First-principles data

Calculations on WY₂O₆ (space group P2₁2₁2₁) with r2SCAN yield an average on-site harmonic force constant for yttrium of 215 N/m, an average on-site harmonic force constant for tungsten of 653 N/m and an average on-site harmonic force constant for oxygen of 222 N/m.

Calculations on Lu₂CaO₄ (space group Fd3̄m) with r2SCAN yield an average on-site harmonic force constant for calcium of 144 N/m, an average on-site harmonic force constant for lutetium of 254 N/m and an average on-site harmonic force constant for oxygen of 165 N/m.

Calculations on SiTe2 (space group P21/c) with r2SCAN+rVV10 yield an average on-site harmonic force constant for silicon of 187 N/m and an average on-site harmonic force constant for tellurium of 110 N/m.

With r2SCAN+U, we obtain for GaFe₈Zn₃O₁₆ (space group Pm) an average on-site harmonic force constant for zinc of 157 N/m, an average on-site harmonic force constant for iron of 235 N/m, an average on-site harmonic force constant for gallium of 300 N/m and an average on-site harmonic force constant for oxygen of 199 N/m.

With r2SCAN, we obtain for Np₂SrF₁₂ (space group I4/mcm) an average on-site harmonic force constant for strontium of 115 N/m, an average on-site harmonic force constant for neptunium of 572 N/m and an average on-site harmonic force constant for fluorine of 108 N/m.

Calculations on CdSnSbAs (space group I212121) with r2SCAN+rVV10 yield an average on-site harmonic force constant for cadmium of 82 N/m, an average on-site harmonic force constant for tin of 146 N/m, an average on-site harmonic force constant for antimony of 133 N/m and an average on-site harmonic force constant for arsenic of 130 N/m.

Calculations on NdCrGe3 (space group P63/mmc) with r2SCAN yield an average on-site harmonic force constant for neodymium of 87 N/m, an average on-site harmonic force constant for chromium of 130 N/m and an average on-site harmonic force constant for germanium of 124 N/m.

With r2SCAN, we obtain for Y₂LaLi₃Se₆ (space group C2/m) an average on-site harmonic force constant for lithium of 13 N/m, an average on-site harmonic force constant for lanthanum of 129 N/m, an average on-site harmonic force constant for yttrium of 121 N/m and an average on-site harmonic force constant for selenium of 84 N/m.

With r2SCAN+rVV10, we obtain for MoW₃Se₈ (space group P6̄m2) an average on-site harmonic force constant for tungsten of 375 N/m, an average on-site harmonic force constant for molybdenum of 357 N/m and an average on-site harmonic force constant for selenium of 201 N/m.

Calculations on GeSb₄S₇ (space group P2₁/m) with r2SCAN+rVV10 yield an average on-site harmonic force constant for germanium of 80 N/m, an average on-site harmonic force constant for antimony of 120 N/m and an average on-site harmonic force constant for sulfur of 99 N/m.

Calculations on MnCa₅Se₆ (space group C2/m) with r2SCAN+rVV10 yield an average on-site harmonic force constant for calcium of 84 N/m, an average on-site harmonic force constant for manganese of 37 N/m and an average on-site harmonic force constant for selenium of 88 N/m.

With r2SCAN, we obtain for Zn₂SrO₃ (space group Immm) an average on-site harmonic force constant for strontium of 99 N/m, an average on-site harmonic force constant for zinc of 162 N/m and an average on-site harmonic force constant for oxygen of 144 N/m.

Calculations on AlMnSm₃S₇ (space group P6₃) with r2SCAN yield an average on-site harmonic force constant for samarium of 118 N/m, an average on-site harmonic force constant for manganese of 79 N/m, an average on-site harmonic force constant for aluminum of 217 N/m and an average on-site harmonic force constant for sulfur of 120 N/m.

Calculations on pyrochlore Sc₂Mn₂O₇ with r2SCAN+U yield an average on-site harmonic force constant for manganese of 478 N/m, an average on-site harmonic force constant for scandium of 165 N/m and an average on-site harmonic force constant for oxygen of 238 N/m.

Calculations on PtRb₂As₂ (space group Cmcm) with r2SCAN+rVV10 yield an average on-site harmonic force constant for rubidium of 29 N/m, an average on-site harmonic force constant for platinum of 135 N/m and an average on-site harmonic force constant for arsenic of 124 N/m.

Calculations on Rh2O3(II)-type Ga₂O₃ with r2SCAN yield an average on-site harmonic force constant for gallium of 268 N/m and an average on-site harmonic force constant for oxygen of 243 N/m.

Calculations on β-Gd₂B₄O₉ with r2SCAN yield an average on-site harmonic force constant for gadolinium of 212 N/m, an average on-site harmonic force constant for boron of 533 N/m and an average on-site harmonic force constant for oxygen of 365 N/m.

With r2SCAN+rVV10, we obtain for CdHg₂MgS₄ (space group I4̄2m) an average on-site harmonic force constant for magnesium of 112 N/m, an average on-site harmonic force constant for mercury of 71 N/m, an average on-site harmonic force constant for cadmium of 97 N/m and an average on-site harmonic force constant for sulfur of 123 N/m.

With r2SCAN, we obtain for AuYGe (space group P6₃mc) an average on-site harmonic force constant for yttrium of 102 N/m, an average on-site harmonic force constant for gold of 91 N/m and an average on-site harmonic force constant for germanium of 125 N/m.

Calculations on Tl2CdSnTe4 (space group I-42m) with r2SCAN+rVV10 yield an average on-site harmonic force constant for thallium of 19 N/m, an average on-site harmonic force constant for cadmium of 66 N/m, an average on-site harmonic force constant for tin of 144 N/m and an average on-site harmonic force constant for tellurium of 75 N/m.

Calculations on α-V₂CoO₆ with r2SCAN+U yield an average on-site harmonic force constant for cobalt of 140 N/m, an average on-site harmonic force constant for vanadium of 634 N/m and an average on-site harmonic force constant for oxygen of 250 N/m.

With r2SCAN+rVV10, we obtain for Mg₃Sb₂ (space group P3̄m1) an average on-site harmonic force constant for magnesium of 59 N/m and an average on-site harmonic force constant for antimony of 94 N/m.

Calculations on ZnGeF₄ (space group P1̄) with r2SCAN+rVV10 yield an average on-site harmonic force constant for zinc of 179 N/m, an average on-site harmonic force constant for germanium of 206 N/m and an average on-site harmonic force constant for fluorine of 109 N/m.

With r2SCAN+rVV10, we obtain for SbSiTe₃ (space group R3̄) an average on-site harmonic force constant for antimony of 73 N/m, an average on-site harmonic force constant for silicon of 197 N/m and an average on-site harmonic force constant for tellurium of 86 N/m.